DFT results

According to HSE06 with spin-orbit coupling, HfPdGe in Pnma has a Weyl node separation (nodes closest to E_F, HSE06) of 0.00 Å⁻¹ and a log₁₀ of the HSE06 free-electron density n (cm⁻³) at 300 K of 19.8.
According to HSE06 with spin-orbit coupling, Li2TlBi in P63/mmc has a Weyl node separation (nodes closest to E_F, HSE06) of 0.00 Å⁻¹ and a log₁₀ of the HSE06 free-electron density n (cm⁻³) at 300 K of 19.8.